Q: What does transition-state theory on optB88-vdW//r2SCAN+rVV10 give for the reaction N-H* + Hf(NMe2)4 → N-Hf(NMe2)3* + HNMe2 (Hf(NMe2)4 = tetrakis(dimethylamido)hafnium) at a full inhibitor layer of (dimethylamino)trimethylsilane (bound by SiMe3(NMe2) + H* → SiC3H9* + C2H7N; 2.5 per nm²) on a-Si2N2O with mixed termination (1.7 NH2 + 3.4 OH + 3.4 NH per nm²) (1.18 nm² cell, gas at 10 Pa) (remark: not checked against measurements; its edge-sharing tetrahedra may be unusually reactive; one patch of a glass that a learned potential made; the slab has a lower form; with estimated vibrations)?
A: The Arrhenius parameter E_a for the rate constant from the adsorbed state at 250 °C is 2.16 eV, the log10 of the rate constant from the adsorbed state in s⁻¹ at 250 °C is -14.8, the log10(k_rev/s⁻¹) at 250 °C is 9.4 and the log10 of the probability of reaction per gas-surface collision at 250 °C is -25.9.

Q: What does transition-state theory on r2SCAN+rVV10 give for the reaction Ru(tmm)(CO)3 → Ru(tmm)(CO)2* + CO* (Ru(tmm)(CO)3 = tricarbonyl(trimethylenemethane)ruthenium) at a full inhibitor layer of dichlorodimethylsilane (bound by SiMe2Cl2 → SiC2H6Cl* + Cl*; 1.7 per nm²), less one molecule per cell, on bare TiN(100) (1.78 nm² cell, gas at 10 Pa) (remark: not checked against measurements; from a constrained structure, not a true saddle; its electronic state is in doubt; with estimated vibrations)?
A: The Arrhenius parameter E_a for the rate constant from the adsorbed state at 250 °C is 0.97 eV, the base-10 logarithm of the Arrhenius A factor for reaction from the adsorbed precursor state in s⁻¹ at 250 °C is 13.1, the log10 of the rate constant from the adsorbed state in s⁻¹ at 250 °C is 3.7 and the log₁₀ of the forward reaction rate per surface site (s⁻¹) at 250 °C, back reaction ignored is -0.3.

Q: What does transition-state theory on r2SCAN+rVV10 give for the reaction [C2H5O]* + MoCl5 → Cl* + [C2H5O]MoCl4 at a full inhibitor layer of ethanol (bound by EtOH + OH* → C2H5O* + H2O; 4.7 per nm²), less one molecule per cell, on a-Ta2O5 slab with 4.7 surface OH per nm² (1.27 nm² cell, gas at 10 Pa) (remark: not checked against measurements; from a constrained structure, not a true saddle; one patch of a glass that a learned potential made; the slab has a lower form; the top may be a constrained point on the way into the layer; with estimated vibrations)?
A: The Arrhenius parameter E_a for the rate constant from the adsorbed state at 400 °C is 0.89 eV, the base-10 logarithm of the Arrhenius A factor for reaction from the adsorbed precursor state in s⁻¹ at 400 °C is 11.9 and the log10 of the rate constant from the adsorbed state in s⁻¹ at 400 °C is 5.3.

Q: What does transition-state theory on optB88-vdW//r2SCAN+rVV10 give for the reaction SiCl4 → SiCl3* + Cl* on bare Si(100) in the p(2×2) buckled-dimer reconstruction (1.18 nm² cell, gas at 10 Pa) (remark: r2SCAN+rVV10 missed its lab check on sticking probabilities; a lower path may exist; the path was followed in a higher electronic state)?
A: The Arrhenius parameter E_a for the rate constant from the adsorbed state at 250 °C is 0.30 eV.

Task: estimate the transition-state theory on r2SCAN+rVV10 result for the reaction Ru(EtCp)2 → C14H17Ru* + H* (by C-H scission; Ru(EtCp)2 = bis(ethylcyclopentadienyl)ruthenium) at a full inhibitor layer of phenylphosphonic acid (bound by PhPO3H2 → PC6H6O3* + ½ H2; 1.9 per nm²) on bare Ru(0001) (1.57 nm² cell, gas at 10 Pa) (remark: not checked against measurements; with estimated vibrations).
Answer: Arrhenius parameter E_a for the rate constant from the adsorbed state at 250 °C 1.79 eV, base-10 logarithm of the Arrhenius A factor for reaction from the adsorbed precursor state in s⁻¹ at 250 °C 12.8, log10 of the rate constant from the adsorbed state in s⁻¹ at 250 °C -4.4, log10(k_rev/s⁻¹) at 250 °C 10.5 and log10 of the probability of reaction per gas-surface collision at 250 °C -11.8

Task: estimate the transition-state theory on r2SCAN+rVV10 result for the reaction O-H* + Cu(dmap)2 → O-Cu(dmap)* + Hdmap (Cu(dmap)2 = bis(1-dimethylamino-2-propoxo)copper) at a full inhibitor layer of (dimethylamino)trimethylsilane (bound by SiMe3(NMe2) + H* → SiC3H9* + C2H7N; 2.8 per nm²) on a-SiO2 slab with 4.1 surface OH per nm² (1.45 nm² cell, gas at 10 Pa) (remark: not checked against measurements; crowded by its periodic images; one patch of a glass that a learned potential made; the slab has a lower form; with estimated vibrations).
Answer: Arrhenius parameter E_a for the rate constant from the adsorbed state at 250 °C 1.98 eV, base-10 logarithm of the Arrhenius A factor for reaction from the adsorbed precursor state in s⁻¹ at 250 °C 9.9 and log10 of the rate constant from the adsorbed state in s⁻¹ at 250 °C -9.2

Task: estimate the transition-state theory on rev-vdW-DF2//r2SCAN+rVV10 result for the reaction Hf(NMe2)4 → C8H23HfN4* + H* (by C-H scission; Hf(NMe2)4 = tetrakis(dimethylamido)hafnium) at a full inhibitor layer of 1-hexene (bound by BuCHCH2 → C6H11* + ½ H2; 3.4 per nm²) on bare W(110) surface (1.48 nm² cell, gas at 10 Pa) (remark: not checked against measurements; the inhibitors move aside, over an unknown barrier; with estimated vibrations).
Answer: Arrhenius parameter E_a for the rate constant from the adsorbed state at 250 °C 1.49 eV, log10 of the rate constant from the adsorbed state in s⁻¹ at 250 °C -5.9, log10(k_rev/s⁻¹) at 250 °C 5.0 and log10 of the probability of reaction per gas-surface collision at 250 °C -18.6

Task: estimate the transition-state theory on rev-vdW-DF2//r2SCAN+rVV10 result for the reaction MoCl5 → MoCl4* + Cl* at a full inhibitor layer of aniline (bound by aniline → C6H6N* + ½ H2; 3.9 per nm²) on bare Cu(100) (1.01 nm² cell, gas at 10 Pa) (remark: not checked against measurements; from a constrained structure, not a true saddle; the adsorbed precursor is ionized, so this holds only at about one per cell; the inhibitors move aside, over an unknown barrier; the top may be a constrained point on the way into the layer; with estimated vibrations).
Answer: Arrhenius parameter E_a for the rate constant from the adsorbed state at 400 °C 1.46 eV, log10 of the rate constant from the adsorbed state in s⁻¹ at 400 °C 1.9 and log₁₀ of the forward reaction rate per surface site (s⁻¹) at 400 °C, back reaction ignored -4.4

Q: What does transition-state theory on rev-vdW-DF2//r2SCAN+rVV10 give for the reaction [C6H6N]* + MoCl5 → Cl* + [C6H6N]MoCl4 at a full inhibitor layer of aniline (bound by aniline + OH* → C6H6N* + H2O; 4.6 per nm²) on OH-terminated monoclinic HfO2(-111) (2.3 terminal and 2.3 bridging OH nm⁻²) (1.31 nm² cell, gas at 10 Pa) (remark: not checked against measurements; a higher saddle may lie on the way; an unconfirmed saddle; with estimated vibrations)?
A: The Arrhenius parameter E_a for the rate constant from the adsorbed state at 400 °C is 3.40 eV, the log10 of the rate constant from the adsorbed state in s⁻¹ at 400 °C is -13.4, the log10(k_rev/s⁻¹) at 400 °C is -18.6 and the log10 of the probability of reaction per gas-surface collision at 400 °C is -27.0.

Task: estimate the transition-state theory on ωB97M-V//r2SCAN+rVV10 result for the reaction N-H* + Hf(NMe2)4 → N-Hf(NMe2)3* + HNMe2 (Hf(NMe2)4 = tetrakis(dimethylamido)hafnium) at a full inhibitor layer of pinacolborane (bound by HBpin + H* → BC6H12O2* + H2; 1.7 per nm²), less one molecule per cell, on NH2/NH-terminated amorphous Si3N4 (4.3 NH2/nm², 4.3 NH/nm²) (1.16 nm² cell, gas at 10 Pa) (remark: not checked against measurements; crowded by its periodic images; its edge-sharing tetrahedra may be unusually reactive; one patch of a glass that a learned potential made; the slab has a lower form; with estimated vibrations).
Answer: Arrhenius parameter E_a for the rate constant from the adsorbed state at 250 °C 0.33 eV and log10 of the rate constant from the adsorbed state in s⁻¹ at 250 °C 10.0

Task: estimate the transition-state theory on rev-vdW-DF2//r2SCAN+rVV10 result for the reaction Ru(acac)2(CO)2 → C12H13O6Ru* + H* (by C-H scission; Ru(acac)2(CO)2 = bis(acetylacetonato)dicarbonylruthenium) on bare Pt(111) (1.67 nm² cell, gas at 10 Pa) (remark: this method missed its lab check on sticking probabilities; the adsorbed molecule has a nearly broken bond).
Answer: Arrhenius parameter E_a for the rate constant from the adsorbed state at 250 °C 0.72 eV and log10 of the rate constant from the adsorbed state in s⁻¹ at 250 °C 5.7

Task: estimate the transition-state theory on r2SCAN+rVV10 result for the reaction [C4H9S]* + Ru(tmm)(CO)3 → [C4H9S]Ru(tmm)(CO)2* + CO (Ru(tmm)(CO)3 = tricarbonyl(trimethylenemethane)ruthenium) at a full inhibitor layer of butanethiol (bound by BuSH + OH* → C4H9S* + H2O; 4.1 per nm²) on OH-terminated a-MoO3 (4.1 OH/nm²) as a model for molybdenum native oxide (1.46 nm² cell, gas at 10 Pa) (remark: not checked against measurements; from a constrained structure, not a true saddle; one patch of a glass that a learned potential made; with estimated vibrations).
Answer: Arrhenius parameter E_a for the rate constant from the adsorbed state at 250 °C 2.40 eV, base-10 logarithm of the Arrhenius A factor for reaction from the adsorbed precursor state in s⁻¹ at 250 °C 14.0, log10 of the rate constant from the adsorbed state in s⁻¹ at 250 °C -9.1, log10(k_rev/s⁻¹) at 250 °C 4.9 and log10 of the probability of reaction per gas-surface collision at 250 °C -20.5

Q: What does transition-state theory on optB88-vdW//r2SCAN+rVV10 give for the reaction Ru(EtCp)2 → C14H17Ru* + H* (by C-H scission; Ru(EtCp)2 = bis(ethylcyclopentadienyl)ruthenium) at a full inhibitor layer of butanethiol (bound by BuSH → C4H9S* + ½ H2; 6.5 per nm²) on clean NiAl (110) facet (0.92 nm² cell, gas at 10 Pa) (remark: not checked against measurements; a surface atom is drawn up, over an unknown barrier; an inhibitor lifts off the surface, over an unknown barrier; crowded by its periodic images; from a constrained structure, not a true saddle; includes a rearrangement of the surface; its electronic state is in doubt; with estimated vibrations)?
A: The Arrhenius parameter E_a for the rate constant from the adsorbed state at 250 °C is 3.02 eV and the log10 of the rate constant from the adsorbed state in s⁻¹ at 250 °C is -15.1.

Q: What does transition-state theory on rev-vdW-DF2//r2SCAN+rVV10 give for the reaction [C4H9O3P]H* + Hf(NMe2)4 → [C4H9O3P]Hf(NMe2)3* + HNMe2 (Hf(NMe2)4 = tetrakis(dimethylamido)hafnium) at a full inhibitor layer of butylphosphonic acid (bound by BuPO3H2 → PC4H10O3* + ½ H2; 5.4 per nm²) on bare Co(0001) surface (1.47 nm² cell, gas at 10 Pa) (remark: not checked against measurements; a structure isn't fully relaxed; from a constrained structure, not a true saddle; with estimated vibrations)?
A: The Arrhenius parameter E_a for the rate constant from the adsorbed state at 250 °C is 4.84 eV, the log10 of the rate constant from the adsorbed state in s⁻¹ at 250 °C is -36.7 and the log10 of the probability of reaction per gas-surface collision at 250 °C is -52.0.

Q: What does transition-state theory on optB88-vdW//r2SCAN+rVV10 give for the reaction Mo(NMe2)3* + H2 → MoH(NMe2)2* + HNMe2 (with further changes of bonds) on hydroxylated monoclinic ZrO2(-111), with 4.5 bridging OH per nm², carrying the product of O-H* + Mo(NMe2)4 → O-Mo(NMe2)3* + HNMe2 (1.33 nm² cell, gas at 10 Pa) (remark: not checked against measurements; a barrierless path may exist; a bond of the adsorbed molecule is much longer than in the gas; includes a rearrangement of the surface; the precursor's own reaction is doubtful)?
A: The Arrhenius parameter E_a for the rate constant from the adsorbed state at 250 °C is 0.99 eV and the log10 of the rate constant from the adsorbed state in s⁻¹ at 250 °C is 3.6.

Q: What does transition-state theory on optB88-vdW//r2SCAN+rVV10 give for the reaction C4H10O3P* + H2O → BuPO3H2 + OH* at a full inhibitor layer of butylphosphonic acid (bound by BuPO3H2 → PC4H10O3* + H*; 3.8 per nm²) on bare C54-TiSi2(001) (1.57 nm² cell, gas at 10 Pa) (remark: r2SCAN+rVV10 missed its lab check on layers' densities and losses; includes a rearrangement of the surface; the saddle may be that of another motion; the slab has a lower form)?
A: The Arrhenius parameter E_a for the rate constant from the adsorbed state at 250 °C is 0.85 eV and the log10 of the rate constant from the adsorbed state in s⁻¹ at 250 °C is 5.5.

Q: What does transition-state theory on optB88-vdW//r2SCAN+rVV10 give for the reaction Mo(CO)2(NO)* + H2 → MoH(CO)2(NO)* + H* (with that H on an atom that held the fragment) on Cu2O(100) with 5.6 bridging OH per nm² (a model of copper's native oxide), carrying the product of O-H* + Mo(MeCp)(CO)2(NO) → O-Mo(CO)2(NO)* + MeCpH (1.43 nm² cell, gas at 10 Pa) (remark: not checked against measurements)?
A: The Arrhenius parameter E_a for the rate constant from the adsorbed state at 250 °C is 1.03 eV, the log10 of the rate constant from the adsorbed state in s⁻¹ at 250 °C is 2.7, the log10(k_rev/s⁻¹) at 250 °C is 2.6 and the log₁₀ of the forward reaction rate per surface site (s⁻¹) at 250 °C, back reaction ignored is -7.2.

Q: What does transition-state theory on optB88-vdW//r2SCAN+rVV10 give for the reaction [C6H6N]* + MoO2Cl2 → Cl* + [C6H6N]MoO2Cl at a full inhibitor layer of aniline (bound by aniline + OH* → C6H6N* + H2O; 3.3 per nm²), less one molecule per cell, on hydroxyl-covered hexagonal La2O3(0001) (OH coverage 10.0 nm⁻²) (1.20 nm² cell, gas at 10 Pa) (remark: not checked against measurements; from a constrained structure, not a true saddle; the products lie above the transition state; the slab has a lower form; the surface has many forms, and lower ones may exist; with estimated vibrations)?
A: The Arrhenius parameter E_a for the rate constant from the adsorbed state at 400 °C is 0.33 eV, the log10 of the rate constant from the adsorbed state in s⁻¹ at 400 °C is 10.7 and the log10 of the probability of reaction per gas-surface collision at 400 °C is 0.0.

Q: What does transition-state theory on rev-vdW-DF2//r2SCAN+rVV10 give for the reaction Hf(NMe2)4 → C8H23HfN4* + H* (by C-H scission; Hf(NMe2)4 = tetrakis(dimethylamido)hafnium) at a full inhibitor layer of (dimethylamino)trimethylsilane (bound by SiMe3(NMe2) → SiC5H14N* + ½ H2; 2.0 per nm²), less one molecule per cell, on bare Rh(111) surface (0.99 nm² cell, gas at 10 Pa) (remark: not checked against measurements; its electronic state is in doubt; r2SCAN+rVV10's magnetism here may be an artefact; with estimated vibrations)?
A: The Arrhenius parameter E_a for the rate constant from the adsorbed state at 250 °C is 0.25 eV, the log10 of the rate constant from the adsorbed state in s⁻¹ at 250 °C is 6.1, the log10(k_rev/s⁻¹) at 250 °C is 6.8 and the log10 of the probability of reaction per gas-surface collision at 250 °C is -4.3.